* Zn2GaPN4 (space group I-4), +3% biaxial (001) strain at constant perpendicular cell length: DFT-PBEsol lowest zone-centre optic mode frequency (negative when imaginary) 161.3 1/cm
* Ga3AlNAs3 (space group Pmm2): DFT-r2SCAN lowest zone-centre optic mode frequency (negative when imaginary) 68.72 1/cm
* Sc3GaN (space group Pm-3m): DFT-r2SCAN electron-phonon resistivity at 300 K 22.0 micro-ohm cm
* ZnAlBO4 (space group I-4), under biaxial strain of +0.8% in the (001) plane: DFT-r2SCAN length of lattice vector a 4.534 Å, c-axis length 6.920 Å, mass per unit volume 3.903 g cm⁻³, mean nearest-neighbor separation 1.591 Å, smallest first-neighbour distance of aluminum 1.771 Å, distance from Al to its farthest first-shell neighbor 1.771 Å
* Pd3CuIn2 (space group P4/mmm): DFT-HSE06 formation enthalpy -0.59 eV per atom
* CdGa4Bi4S (space group R3m): DFT-r2SCAN mean atomic volume 30.7 Å^3/atom
* TiCo2Al2 (space group I4/mmm): DFT (LDA) formation enthalpy -0.35 eV per atom
* Ba3Ca3Bi2SbH3 (space group R32): DFT-PBEsol (remark: doubtful) one-third of the trace of the high-frequency dielectric tensor 9.369, direction-averaged n(0) 3.061